Compound; Space group; experiment; Method; Result
Na3PaF7; Cm; -; HSE06; largest unsigned sphere-projected magnetic moment among protactinium sites 0.78 Bohr magnetons
SrY2S3; Immm; -; r²SCAN; "Y 4d PDOS per atom integrated over occupied states 2.1; S 3p PDOS per atom integrated over occupied states 4.9; occupied S 3p band center relative to the Fermi level -5.16 eV"
Sc2FeZnC; P4/mmm; -; r²SCAN; calculated electronic band gap 0.0 eV
Bi3GaSb2O11; Pc; Bi3GaSb2O11 (cubic, Pn-3): density 8.66 g/cm³ (experimental); r²SCAN; "distance to the convex hull 0.0 meV atom⁻¹; cohesive energy 4.28 eV atom⁻¹; mass density 8.58 g/cm³; ΔE_f with SOC -1.484 eV atom⁻¹"
Ca3Pd7Ga4; C2/m; -; r²SCAN; "Im ε_inter at ħω = 0.5 eV 91; Im ε_inter at ħω = 0.75 eV 60; Im ε_inter at ħω = 1 eV 42; Im ε_inter at ħω = 1.25 eV 30; Im ε_inter at ħω = 1.5 eV 22; Im ε_inter at ħω = 2 eV 15"
La3IrAg; P-1; -; r²SCAN; formation energy -0.5 eV atom⁻¹
SnP3O9; P-6c2; -; r²SCAN shifted to the HSE06 gap; "n(0) 2.07; high-frequency dielectric constant 4.28; 589 nm refractive index 1.02; optical birefringence (λ → ∞) 1.101; double refraction for 589 nm light 1.649; direct optical absorption onset E_onset at 1 μm⁻¹ 1.40 eV"
Sc3Au3Sb4; I-43d; -; r²SCAN shifted to the HSE06 gap; "direct optical absorption coefficient α at λ = 589 nm 72 per μm; photovoltaic efficiency limit of a 0.5 μm film from direct optical transitions 21.0 %"